amorphous InGaZnO4 of low density (4.75 g/cm³), O atom (bonded to 1 In, 1 Ga and 1 Zn; 3.31 Å from the defect) at an O vacancy (charge +2; the missing O was bonded to 2 In and 1 Ga; nearest metals In at 2.1 Å, In at 2.3 Å, Ga at 2.7 Å, Ga at 3.3 Å and Ga at 3.9 Å); r2SCAN meta-GGA (remark: not checked against measurements; a learned potential made the glass; without the cell's charged background, about 0.2 eV higher per unit of positive charge; with the core hole its sign may differ); O 1s BE shift (initial state only) vs. mean O BE of the defect-free film: 0.41 eV; change in the atom's initial-state O 1s binding energy on introducing the defect: 0.17 eV
NbSi2 [P6422], (10-12) surface, outer planes as cut: Si2/Si/NbSi/Nb at depths of 0.0/0.5/0.9/1.3 Å; r2SCAN+rVV10//rev-vdW-DF2 (remark: not checked against measurements); vacuum work function: 4.9 eV [measured: NbSi2 (P6222): work function 4.19 eV (298 K)]
α-cristobalite SiO2(101) with 4.9 Cl per nm², etch step (*O)3SiCl + HF(g) + H2O(g) → (*O)3SiF + HCl(g) + H2O(g) (HF replacing Cl, with H2O as the proton's relay), 1.63 nm² cell; transition-state theory on rev-vdW-DF2//r2SCAN+rVV10 (remark: r2SCAN+rVV10 missed its lab check on barriers; a higher saddle may lie on the way); log₁₀ of the surface reaction rate constant k (s⁻¹) from the adsorbed state at 25 °C: -2.4; log₁₀ of the surface reaction rate constant k (s⁻¹) from the adsorbed state at 250 °C: 2.9; log₁₀ of the surface reaction rate constant k (s⁻¹) from the adsorbed state at 600 °C: 5.6
0.5 ML O(3-fold hollow)/Mo(110)-(2×1), surface Mo atom (bonded to O and 10 Mo, and to C and O of the adsorbate; 1.1 Å below the adsorbate-free surface's top heavy atom; one of 2 alike) beside reacted Mo(CO)6 (split into C5MoO5 (on Mo and O) and CO (on Mo)), surface coverage 0.89 nm⁻²; r2SCAN on r2SCAN+rVV10 geometries (remark: other products may be lower); Mo Bader charge (ground state): 0.48 e; net Bader charge of the core-ionized molybdenum atom, core-hole charge included: 0.03 e; initial-state Mo 3d5/2 CLS range over like atoms (max − min): 0.15 eV
CH adlayer on the Rh(211) surface, periodic surface cell of 1.07 square nanometres; RPBE//rev-vdW-DF2; adsorbate formation energy averaged over the layer, 13.1 nm⁻², with chemical potentials set by CH$_4$(g) and H$_2$(g): 1.66 eV; adsorbate formation energy averaged over the layer, 15.0 nm⁻², with chemical potentials set by CH$_4$(g) and H$_2$(g): 1.86 eV; adsorbate formation energy averaged over the layer, 15.9 nm⁻², with chemical potentials set by CH$_4$(g) and H$_2$(g): 1.95 eV; adsorbate formation energy averaged over the layer, 16.9 nm⁻², with chemical potentials set by CH$_4$(g) and H$_2$(g): 2.05 eV
the gas-phase dissociative electron attachment e⁻ + SiMe3(dmp) → SiMe2(dmp) + CH3⁻, dmp: 3-dimethylaminopropyl; r2SCAN-D4//ωB97X-D3(BJ) (remark: not checked against measurements); 0 K thermochemical threshold energy: 3.70 eV
amorphous HfO2 with 6.7 OH per nm², reaction Hf(NMe2)4 → HfC8H24N4(H)* (in which the surface's O-H bond parts, with what it took from the surface in brackets; Hf(NMe2)4 = tetrakis(dimethylamido)hafnium) at a full inhibitor layer of methoxytrimethylsilane (bound by SiMe3(OMe) + H* → SiC3H9* + CH4O; 2.5 per nm²), less one molecule per cell,, 1.19 nm² cell, gas at 10 Pa; transition-state theory on HSE06-D3(BJ)//r2SCAN+rVV10 (remark: not checked against measurements; from a constrained structure, not a true saddle; one patch of a glass that a learned potential made; the product can fall back, so it assumes a further step that takes 1 s; with estimated vibrations); common logarithm of the net per-site reaction rate in s⁻¹ at 150 °C, competition from other reactions ignored: -5.1; common logarithm of the net per-site reaction rate in s⁻¹ at 250 °C, competition from other reactions ignored: -8.1; common logarithm of the net per-site reaction rate in s⁻¹ at 350 °C, competition from other reactions ignored: -10.2
amorphous 4:1:1 indium-gallium-zinc oxide, H atom (of a hydroxyl; nearest O at 0.974 and 2.45 Å; its O has In at 2.20 Å (which has 6 O), Zn at 2.23 Å (4 O), In at 2.33 Å (6 O)) at interstitial H (charge +1; as a hydroxyl; nearest metals In at 2.6 Å, Zn at 2.6 Å, In at 2.7 Å, In at 2.8 Å and Ga at 3.2 Å); HSE06 on r2SCAN geometries (remark: such values missed their lab check, which had only other elements; a learned potential made the glass); C_Q(²H): 0.282 MHz; quadrupolar asymmetry parameter η$_Q$: 0.01
a bilayer of α-In2Se3 (fourfold side up) on α-In2Se3 (fourfold side down) in AbBcA BaCcB stacking, at -2% biaxial strain, sites lettered from the bottom, anions in capitals; r2SCAN+rVV10 (remark: not checked against measurements; a layer's own planes slip at some shifts, so it may keep its form only by symmetry); VB maximum at 0.26 of the Γ-to-M segment (upper vacuum level set to zero): -5.128 eV; layer-resolved VBM weight (layer 1, numbered bottom to top): 56 %; layer-resolved VBM weight (layer 2, numbered bottom to top): 44 %; CBM energy at the Γ point referenced to the top-surface vacuum level: -4.065 eV; layer 1 contribution to the CBM (layers counted from the bottom): 49 %; layer 2 contribution to the CBM (layers counted from the bottom): 51 %
bare Ru(0001) surface, one impact of a neutral 25 eV Cl atom, normal impact on a slab at 0 K, aimed 0.1 Å away from the topmost Ru, with a top Ru atom 0.10 Å off the incident axis and another Ru, 2.0 Å deep, 1.48 Å off it, signed depth from the topmost host atom, negative outward; r2SCAN molecular dynamics (remark: one trajectory, not a mean); projectile depth at 38.6 fs: -2.32 Å
(0001)-oriented wurtzite Al$_{0.67}$Sc$_{0.33}$N between short-circuited ruthenium-terminated RuAl(001) electrodes, t = 8 cation layers, ordered zigzag chains of minority cations, RuAl (CsCl type) strained to film, monodomain, abrupt interfaces; r2SCAN+rVV10 (remark: not checked against measurements; the electrode is strained by up to 5.5%); out-of-plane electric field in the film (negative when opposite to the polarization): -3.7 MV/cm
gaseous CHF2, name: difluoromethyl radical; CCSD(T)//ωB97X-D3(BJ) (remark: not checked against measurements); first vertical ionization energy: 10.03 eV; anion vertical detachment energy: 1.76 eV
Cu$_2$O(100) with 5.6 bridging OH/nm² (model of native copper oxide), reaction C2H3O2* + H2O → AcOH + OH* at a full inhibitor layer of acetic acid (bound by AcOH + OH* → C2H3O2* + H2O; 5.6 per nm²), 1.43 nm² periodic slab model; r2SCAN+rVV10 (remark: this method missed its lab check on layers' densities and losses; the reference surface relaxed to a lower form; the top comes before the co-reactant splits); reaction barrier from the adsorbed state: 0.81 eV; ΔE$_{TS}$ (vs. separated reactants): 0.33 eV
amorphous Si$_3$N$_4$ film surface with NH$_2$ and NH site densities of 4.3 and 4.3 nm⁻², respectively, reaction N-H* + BuCCH → N-(BuCCH·H)* (BuCCH = 1-hexyne), surface cell area 1.16 nm², p = 10 Pa; transition-state theory on HSE06-D3(BJ)//r2SCAN+rVV10 (remark: r2SCAN+rVV10 missed its lab check on sticking probabilities; its edge-sharing tetrahedra may be unusually reactive; one patch of a glass that a learned potential made; the slab has a lower form; with estimated vibrations); activation energy for reaction out of the adsorbed state from the Arrhenius equation at 250 °C: 1.82 eV; log10(k/s⁻¹) from the adsorbed state at 250 °C: -6.0; log10(k$_{rev}$/s⁻¹) at 250 °C: -16.0; base-10 logarithm of the reactive sticking coefficient, 250 °C: -15.8
gas-phase reaction GaMe2(CH2Ph) → GaMe2 + CH2Ph; CCSD(T)//PBE0-D3(BJ) (remark: not checked against measurements); bond dissociation energy at 298 K (as an enthalpy): 272.1 kJ/mol
gas-phase reaction GeMe3(NC4H8) → GeMe3 + NC4H8, NC4H8: pyrrolidino; a collision-limit estimate on PBE0-D3(BJ) (remark: not checked against measurements); log10 of the upper-bound first-order rate constant (s⁻¹) in the high-pressure limit at 200 °C: -13.0; log10 of the upper-bound first-order rate constant (s⁻¹) in the high-pressure limit at 300 °C: -7.3; log10 of the upper-bound first-order rate constant (s⁻¹) in the high-pressure limit at 400 °C: -3.3
conversion of HF and Si(NH$_2$)$_3$(OSiF$_3$) to SiF$_4$ and Si(OH)(NH$_2$)$_3$ in an aqueous medium, non-ionized species at 1 mol·L⁻¹ in pure water, solvent not modeled explicitly; DLPNO-CCSD(T)/CBS//B3LYP-D4 plus ωB97M-V/SMD solvation (remark: checked against only a few measurements; the continuum hydrates HF too weakly); reaction free energy at 25 °C: -3.9 kJ/mol
NCO⁻ + ScCl$_2$ fragmentation channel in DEA to gaseous ScCl$_2$(NCO); ωB97M-V//ωB97X-D3(BJ) (remark: not checked against measurements; unsure, as CCSD(T) disagrees); 0 K thermochemical threshold energy: 1.65 eV
CF2 adsorbed on Si(111), with one CH3 on each top Si atom, coverage 0.87 per nm², intact; r2SCAN+rVV10 (remark: at best metastable, as a reacted form is lower in r2SCAN+rVV10); E$_{def}$(surface): 0.00 eV; ΔE$_{def}$ of the adsorbate: 0.00 eV; adsorbate-surface interaction energy E$_{int}$ at the adsorbed geometry: -0.16 eV; E$_{ads}$,nl (nonlocal dispersion part of the adsorption energy): -0.09 eV; ΔZPE of adsorption: 0.02 eV; largest harmonic wavenumber of the adsorbed species: 1202 cm^-1
GaN, vacancy–F defect pair (V$_{\mathrm{Ga}}$–F$_{\mathrm{i}}$), charge +1, spin 3/2, about C3v symmetry, nucleus: Ga with 4 N at 1.93 to 1.94 Å, 1.93 Å from the atom with the most spin, mean of 3 alike; HSE06 hybrid DFT (remark: a state with opposed spins is lower; the ground state is unsure; the isotropic part lacks core polarization); ⁶⁹Ga A-tensor eigenvalue of least magnitude: -30.6 MHz; gallium-69 hyperfine parameter along the principal axis of second-strongest coupling: -33.7 MHz; ⁶⁹Ga A-tensor eigenvalue of largest magnitude: -34.8 MHz
gas-phase ion-pair formation e⁻ + ZnMe(NEtMe) → ZnMe⁻ + NEtMe⁺ (rearranged) + e⁻; CCSD(T)//ωB97X-D3(BJ) (remark: not checked against measurements); 0 K thermochemical threshold energy: 7.62 eV
Ni in place of one W atom 2.2 Å below the W(110) surface; RPBE on rescaled rev-vdW-DF2 geometries (remark: the same calculation in rev-vdW-DF2 missed its lab check on pure metals); substitutional defect formation energy E$_f$ (μ_Ni from ferromagnetic bulk Ni, μ_W from bulk W): 0.93 eV; segregation energy ΔE$_{seg}$ referenced to a like site 4.4 Å beneath the surface (negative values favour this site): -0.11 eV
beta-Ga$_2$O$_3$, Cr at the Ga position (CrGa), ground-state structure at each charge state q; r2SCAN meta-GGA (remark: not checked against measurements); defect relaxation volume in charge state +2 at E$_F$ = E$_{VBM}$: 0.8 Å³; relaxation volume at charge +2, Fermi level at the bottom of the conduction band: 15.3 Å³
the reaction SiH2Cl* → SiHCl* + H* on Si-terminated IrSi(011) (axes b < a < c); harmonic transition-state theory on rev-vdW-DF2 (remark: this method missed its lab check on barriers); log10 of the forward rate coefficient in s⁻¹ at 200 °C: 10.9; log10 of the forward rate coefficient in s⁻¹ at 300 °C: 11.4; log10 of the forward rate coefficient in s⁻¹ at 400 °C: 11.7; log10 of the reverse rate constant in s⁻¹ at 300 °C, per site at unit coverages: 8.9
gaseous Se(NCO)2, name: bis(isocyanato)selenium; ωB97M-V without VV10//ωB97X-D3(BJ); μ$_{tot}$: 1.82 D
pristine Cu(111), ordered monolayer of the thiol C6H6S (R-SH → RS* + ½ H2, R = phenyl), coverage 5.21 molecules nm⁻², 2 per surface cell; BEEF-vdW on rev-vdW-DF2 geometries (remark: not checked against measurements; without the metal adatoms that real thiolates bind); ΔE$_{rxn}$ per molecule (vs uncoated surface + gas, negative if favourable): -0.52 eV
amorphous 3:2:1 indium-gallium-zinc oxide, O atom (bonded to 3 In and 1 Ga at 2.00 to 2.20 Å), defect-free quenched configuration #2; r2SCAN with semicore states (remark: such values missed their lab check; a learned potential made the glass); ¹⁷O quadrupolar coupling constant C_Q: 2.00 MHz
a-Ta$_2$O$_5$ (4.7 OH/nm²), band of the O-H stretch of OH bonded to two Ta (the higher in wavenumber of 2 such; one mode per cell), slab model with a cell area of 1.3 nm²; GGA-PBEsol (remark: such values missed their lab check in r2SCAN+rVV10; one small patch, and a learned potential made the glass); harm. freq.: 3714 cm^-1
wurtzite ZnO with Mg on 50% of the cation sites, (0001) film at -3% biaxial strain, one quasi-random Zn24Mg24O48 cell; GGA-PBEsol (remark: the same calculation in HSE06 missed its lab check); computed band gap (counting any defect levels): 1.8 eV
gaseous Ba(OH)⁺, singlet, cation of: hydroxobarium; ωB97X-D3(BJ); internuclear separation R(Ba–O): 2.117 Å
gaseous SbCl2, name: antimony dichloride; ωB97M-V without VV10//ωB97X-D3(BJ); μ$_{tot}$: 2.51 D
gas-phase reaction Mo(O)Et4 → Mo(O)HEt3 + C2H4; ωB97M(2)//ωB97M-V (remark: not checked against measurements); H$_{TS}$ − H$_{reactants}$ at 298 K, single step: 92.0 kJ/mol